{"compound": "tetragonal NaCuTe", "space_group": "#129", "method": "HSE06 hybrid DFT", "calculated smallest direct band-gap energy E_g,dir [eV]": 1.68, "calculated E_g^SOC [eV]": 1.46}
{"compound": "beta-Si3N4", "space_group": "P63/m", "experiment": "density 3.19 g/cm³ (β, x-ray diffraction); Si3N4 (α, P31c): cohesive energy 3993.2 kJ/mol, or 5.9124 eV per atom", "method": "r2SCAN meta-GGA", "density ρ [g/cm³]": 3.20, "energy relative to competing phases [meV/atom]": -500, "cohesive energy [eV atom⁻¹]": 6.02}
{"compound": "(120) tetragonal Cd5TeS4 surface", "space_group": "#82", "method": "r2SCAN meta-GGA", "surface energy per unit area [J/m²]": 0.40}
{"compound": "CuC2H4SI", "space_group": "P4/n", "method": "r2SCAN+rVV10", "magnetization M [Bohr magnetons per atom]": 0.00}
{"compound": "orthorhombic BiMg2O4", "space_group": "#53", "method": "a fit to the RPA's screening (on r2SCAN's bands)", "inverse screening length [Å⁻¹]": 1.30}
{"compound": "SrGa2O4", "space_group": "P21/c", "method": "r2SCAN, from the elastic constants", "longitudinal elastic wave velocity of the polycrystalline aggregate [km s⁻¹]": 5.26, "polycrystalline transverse sound velocity [km s⁻¹]": 2.80, "Θ_D (elastic) [K]": 382}
{"compound": "monoclinic La3AlC3", "space_group": "#14", "method": "r2SCAN meta-GGA", "density ρ [g/cm³]": 6.10, "energy relative to competing phases [meV/atom]": 207, "cohesive energy [eV atom⁻¹]": 5.63}
{"compound": "trigonal Ti3CrCo2", "space_group": "#164", "method": "r2SCAN meta-GGA", "largest local moment [μ_B]": 1.39, "saturation magnetic polarisation J_s [T]": 0.26, "magnitude of the spin polarisation P at the Fermi energy [%]": 38}
{"compound": "monoclinic BaPd2SnSb", "space_group": "#11", "method": "r2SCAN meta-GGA", "calculated bandgap energy [eV]": 0.00}
{"compound": "Ca2Pd3Cu", "space_group": "R-3m", "system": "(11-23) surface", "method": "r2SCAN+rVV10", "surface energy per unit area [J/m²]": 1.35}
{"compound": "monoclinic lanthanum magnesium titanate", "space_group": "#14", "method": "HSE06 hybrid DFT", "calculated smallest direct band-gap energy E_g,dir [eV]": 5.01, "density ρ [g/cm³]": 6.10, "energy relative to competing phases [meV/atom]": -7}
{"compound": "tetragonal Ca2PtN2", "space_group": "#139", "method": "r2SCAN meta-GGA", "mean atomic volume [Å³/atom]": 16.1}
{"compound": "Cu16In7SbO32", "space_group": "C2", "method": "r2SCAN+U", "largest local moment [μ_B]": 0.63, "saturation magnetic polarisation J_s [T]": 0.00, "energy by which FM order is favored over the best competing order [meV per magnetic atom]": -3}
{"compound": "monoclinic tricalcium disilicate", "space_group": "#14", "system": "Tl_Ca defect", "method": "the study of a defect in HSE06 (with r2SCAN's lattice and size correction)", "HSE06 donor ionization energy [eV]": 3.65, "defect acceptor ionization energy E_A − E_V calculated with HSE06 [eV]": 2.54, "distance of the deepest charge transition level from the closer band edge, calculated with HSE06 [eV]": 2.54}
{"compound": "orthorhombic BaCdGeTe4", "space_group": "#40", "method": "HSE06 hybrid DFT", "calculated smallest direct band-gap energy E_g,dir [eV]": 1.24, "calculated E_g^SOC [eV]": 0.98}
{"compound": "monoclinic Ti7MoS24", "space_group": "#8", "method": "r2SCAN+rVV10", "enthalpy of formation [eV atom⁻¹]": -1.09}